Calculated properties

Q: What does DFT-r2SCAN give for InPd5Te2 (I4/mmm, No. 139)?
A: The volumetric mass density is 8.97 g/cm^3, the formation energy ΔE_cp relative to the most competing phases is -1 meV/atom, the cohesive energy E_c is 3.89 eV atom⁻¹ and the DOS at the Fermi level is 0.40 per eV per atom.

Task: estimate the DFT-r2SCAN result for Mn2MgSr2As2O2 (I4/mmm, No. 139).
Answer: maximum local magnetic moment 3.90 Bohr magnetons, saturation magnetization 0.00 T and energy by which FM order is favored over the best competing order -506 meV per magnetic atom

Q: What does HSE06 + SOC give for the GaAs0.9375P0.0625/AlP heterojunction, coherently strained to (001)-oriented GaAs?
A: The conduction band offset of AlP with respect to GaAs0.9375P0.0625 is -0.365 eV, the valence band offset of GaAs0.9375P0.0625 with respect to AlP is 0.897 eV, the computed bandgap of GaAs0.9375P0.0625 is 1.35 eV and the computed bandgap of AlP is 1.89 eV.

Task: estimate the r2SCAN+rVV10 result for WSe2 (0001) [P63/mmc] with a Ti (0001) [P63/mmc] overlayer.
Answer: shortest nearest-neighbor distance across the interface 2.56 Å and interfacial dipole 0.429 eV

Q: What does HSE06 + SOC give for the GaAs0.0625Sb0.9375/In0.0625Al0.9375As heterojunction, coherently strained to (110)-oriented In0.49Ga0.51As?
A: The conduction band offset of In0.0625Al0.9375As with respect to GaAs0.0625Sb0.9375 is 0.119 eV, the valence band offset of GaAs0.0625Sb0.9375 with respect to In0.0625Al0.9375As is 1.33 eV, the computed bandgap of GaAs0.0625Sb0.9375 is 0.384 eV and the computed bandgap of In0.0625Al0.9375As is 1.83 eV.

Task: estimate the DFT-HSE06 result for K3CsGe9 (I4mm, No. 107).
Answer: computed electronic band gap 1.56 eV

Q: What does r2SCAN+rVV10 give for LaTaO4 (100) [P21/c] with a SnO2 (100) [P42/mnm] overlayer?
A: The work of separation is 0.790 J m-2, the shortest nearest-neighbor distance across the interface is 2.36 Å and the interfacial dipole is 1.85 eV.

Task: estimate the r2SCAN+rVV10 result for ZnO (11-20) [P63mc] with a KAlF4 (102) [P4/mbm] overlayer, lattice match 2.
Answer: work of separation 0.427 J m-2, shortest nearest-neighbor distance across the interface 2.05 Å and interfacial dipole -0.954 eV

Q: What does r2SCAN+rVV10 give for ZnSe (110) [F-43m] with a TaC (100) [Fm-3m] overlayer?
A: The shortest nearest-neighbor distance across the interface is 2.38 Å and the interfacial dipole is -0.959 eV.

Task: estimate the HSE06 + SOC result for the Al0.25Ga0.75N/AlN heterojunction, coherently strained to (0001)-oriented Al0.625Ga0.375N.
Answer: conduction band offset of AlN with respect to Al0.25Ga0.75N 1.12 eV, computed bandgap of Al0.25Ga0.75N 3.82 eV and computed bandgap of AlN 5.43 eV

Task: estimate the r2SCAN+rVV10 with HSE06 band edges result for Pnma CaTiO3(100) on P21/c LaTaO4(100), fit 3.
Answer: valence band offset of CaTiO3 with respect to LaTaO4 -0.268 eV and conduction band offset of CaTiO3 with respect to LaTaO4 -1.34 eV

Task: estimate the r2SCAN+rVV10 with HSE06 band edges result for the NaF (100) [Fm-3m]/LaBr3 (11-20) [P63/m] interface.
Answer: valence band offset of NaF with respect to LaBr3 -0.625 eV and conduction band offset of NaF with respect to LaBr3 3.81 eV

Task: estimate the r2SCAN+rVV10 result for CdS (111)B [F-43m] with a CdBr2 (0001) [P63mc] [4H polytype] overlayer, lattice match 2.
Answer: work of separation 0.309 J m-2, shortest nearest-neighbor distance across the interface 3.16 Å and interfacial dipole -0.539 eV

Q: What does DFT-r2SCAN give for GaPt4Pr (P-6m2, No. 187)?
A: The bulk elastic modulus is 177 GPa.

Q: What does r2SCAN+rVV10 give for ZnO (0001)A [P63mc] with a K2PdCl6 (111) [Fm-3m] overlayer?
A: The work of separation is 1.02 J m-2, the shortest nearest-neighbor distance across the interface is 2.45 Å and the interfacial dipole is 0.535 eV.

Q: What does r2SCAN+rVV10 with HSE06 band edges give for the LiF (100) [Fm-3m]/SrHfO3 (001) [Pnma] interface, lattice match 2?
A: The valence band offset of LiF with respect to SrHfO3 is -3.57 eV and the conduction band offset of LiF with respect to SrHfO3 is 2.54 eV.

Q: What does r2SCAN+rVV10 give for CaMg2Bi2 (0001) [P-3m1] with an Au (110) [Fm-3m] overlayer?
A: The shortest nearest-neighbor distance across the interface is 2.67 Å and the interfacial dipole is 1.49 eV.

Q: What does r2SCAN+rVV10 give for P42/mnm RuO2(100) on Fm-3m CdF2(110) (remark: this method failed a lab check: work of separation)?
A: The work of separation is 0.991 J m-2.

Q: What does r2SCAN+rVV10 give for MgS (100) [Fm-3m] with an Ag (100) [Fm-3m] overlayer?
A: The shortest nearest-neighbor distance across the interface is 2.68 Å and the interfacial dipole is 0.728 eV.

Task: estimate the r2SCAN+rVV10 with HSE06 band edges result for the CaF2 (110) [Fm-3m]/SrTa2O6 (100) [Pnma] interface.
Answer: valence band offset of CaF2 with respect to SrTa2O6 -1.37 eV and conduction band offset of CaF2 with respect to SrTa2O6 3.32 eV

Q: What does r2SCAN+rVV10 with HSE06 band edges give for Pmc21 AlGaN2(100) [wurtzite (11-20)] on R-3c Cr2O3(01-12)?
A: The valence band offset of AlGaN2 with respect to Cr2O3 is 0.364 eV and the conduction band offset of AlGaN2 with respect to Cr2O3 is 0.208 eV.

Task: estimate the a dielectric-dependent hybrid + SOC result for the KNbO3/AgNbO3 heterojunction, coherently strained to (001)-oriented BaHf0.25Ti0.75O3 (remark: this method failed a lab check: barrier for electrons).
Answer: conduction band offset of AgNbO3 with respect to KNbO3 0.000839 eV

Q: What does r2SCAN+rVV10 give for SiO2 (10-10) [P3221] with an AlPO4 (10-10) [P3121] overlayer?
A: The shortest nearest-neighbor distance across the interface is 1.67 Å.

Task: estimate the r2SCAN+rVV10 result for P63/mcm Ti5Si3(10-10) on F-43m GaSb(110).
Answer: shortest nearest-neighbor distance across the interface 2.60 Å and interfacial dipole -0.781 eV

Q: What does r2SCAN+rVV10 give for Si3N4 (10-10) [P63/m] with a GeO2 (100) [P42/mnm] overlayer, lattice match 2?
A: The work of separation is 1.08 J m-2, the shortest nearest-neighbor distance across the interface is 1.76 Å and the interfacial dipole is -1.65 eV.

Q: What does r2SCAN+rVV10 with HSE06 band edges give for P21/m MoTe2(001) on P63/mmc K3Sb(10-10), fit 2 (remark: this method failed a lab check: a barrier's change between two metals on one substrate)?
A: The n-type barrier height is 0.575 eV and the p-type barrier height is 0.294 eV.

Task: estimate the HSE06 + SOC result for In0.3125Ga0.6875As0.75Sb0.25/Al0.875Ga0.125As0.4375Sb0.5625 on InP(001).
Answer: conduction band offset of Al0.875Ga0.125As0.4375Sb0.5625 with respect to In0.3125Ga0.6875As0.75Sb0.25 0.802 eV, valence band offset of In0.3125Ga0.6875As0.75Sb0.25 with respect to Al0.875Ga0.125As0.4375Sb0.5625 0.184 eV, computed bandgap of In0.3125Ga0.6875As0.75Sb0.25 0.495 eV and computed bandgap of Al0.875Ga0.125As0.4375Sb0.5625 1.48 eV

Task: estimate the r2SCAN+rVV10 result for Pm-3m SrTiO3(110) on Ia-3 Dy2O3(110).
Answer: work of separation 1.37 J m-2, shortest nearest-neighbor distance across the interface 2.18 Å and interfacial dipole 1.84 eV

Task: estimate the r2SCAN+rVV10 result for the 2D heterostructure SiH/Bi2Te2S.
Answer: E_b 8.49 meV/Å², interlayer distance 2.89 Å and interfacial dipole -0.0217 eV

Q: What does r2SCAN+rVV10 with HSE06 band edges give for the SnO (001) [P4/nmm]/LaAlO3 (100) [Pm-3m] interface?
A: The valence band offset of SnO with respect to LaAlO3 is 3.21 eV and the conduction band offset of SnO with respect to LaAlO3 is -1.41 eV.

Q: What does r2SCAN+rVV10 give for Zr (0001) in contact with BaO-terminated BaZrO3 (001)?
A: The interfacial distance is 2.55 Å.

Q: What does DFT-r2SCAN give for the a-Al2O3/Cu interface (remark: a learned potential made the glass; this method failed a lab check: effective work function on HfO₂)?
A: The effective work function of the metal on the dielectric is 4.11 eV.